Computed values

When centrosymmetric orthorhombic (Pbcn) Hf0.5Zr0.5O2 with Mg dopants on 6.25% and W dopants on 6.25% of the metal sites (relaxed lattice parameters and positions (zero stress), one Hf14Zr14Mg2W2O64 SQS, no configurational averaging) is calculated with r²SCAN+rVV10, the ECN of Mg is 5.9, the average bond length lav of Mg is 2.105 Å, the ECN of Hf is 5.7, the average bond length lav of Hf is 2.073 Å, the ECN of Zr is 5.7 and the average bond length lav of Zr is 2.091 Å.